## ordered MoS1.5Te0.5, molybdenum-site rhenium (ReMo) (next to 4 S and 2 Te) in a sheet, substitution level 1/12
r2SCAN+rVV10 results
computed largest Eg near the Fermi energy: 1.154 eV
computed electronic gap between occupied and empty levels: 0.000 eV

## K2CuPbN6O12 (Fmmm), neutral vacancy on the oxygen sublattice (VO), cell size N_atoms = 44
DFT (r2SCAN) results
remark: doubtful: this method may have relaxed the cell to another structure than the given one
N(E) within ~0.4 eV of EF: 0.077 states/eV per atom
largest single-site spin moment (m_max): 0.537 μ_B